DFT results

formula  space group  case  functional  remark  result
PbCd2Zn3Se6  Cm  neutral missing cadmium atom (site 1 of 2), 36-atom simulation cell  PBE  -  mean radial shift ⟨Δr⟩ of the defect's first neighbours (negative if inward) -0.224 Å; largest displacement magnitude among host-lattice atoms 0.554 Å
MgSn2O3  P21/m  (010) slab, d_slab = 6.0 Å  PBE  -  ionization potential (IP) 4.48 eV
SiCO4  C2221  (110) slab, d_slab = 9.0 Å  RPBE  doubtful: it includes the strain energy of another functional's geometry  surface energy -0.08 J/m^2
ordered FeSe0.5Te0.5  P-6m2  (11-20) slab, d_slab = 3.9 Å  PBE  -  electronic density of states near the Fermi level (within about 0.2 eV) 1.471 states/eV per atom; degree of spin polarisation around E_F -45.79 %; largest on-site spin moment 1.475 μB
Cu3Pt  Pm-3m  (111) slab, d_slab = 4.2 Å  PBEsol  -  average distance from each atom to its closest neighbor 2.526 Å; slab thickness d between the centres of the outermost atoms 2.144 Å; shortest nearest-neighbor distance 2.518 Å
Mg2Bi  Amm2  (010) slab, d_slab = 3.5 Å  r2SCAN  doubtful: it includes the strain energy of another functional's geometry  surface energy 0.36 J/m^2
NbW3Te8  Pm  neutral missing tellurium atom (site 3 of 8), relative to the pure elements, supercell of 24 atoms  optB88-vdW  doubtful: it includes the strain energy of another functional's geometry  energy of formation 2.36 eV
In3PAs2  I-4m2  -  r2SCAN  -  cell parameter a 4.274 Å; c-axis length 18.10 Å; density 5.277 g cm⁻³; average distance from each atom to its closest neighbor 2.607 Å; shortest nearest-neighbor distance 2.579 Å
HfZrO4  Pmmn  (100) surface, 7.1 Å film  PBE0@PBE  -  calculated bandgap 6.16 eV
NbW2  Fmmm  (100) slab, d_slab = 8.0 Å  vdW-DF-cx  doubtful: it includes the strain energy of another functional's geometry  surface energy 3.89 J/m^2
Ti2WSe3Te3  -  sheet  PET-OMat-S (machine-learned potential)  doubtful: the cell and its end members may not have kept one structure  mixing enthalpy ΔH_mix with respect to TiSeTe and WSeTe in the same 2D structure 47.27 meV/atom
ordered In0.5Ga0.5Se0.5Te0.5  P3m1  -  PBE+D3(BJ)  -  frequency of the lowest Γ-point optical mode (negative values denote imaginary frequencies) 19.80 cm⁻¹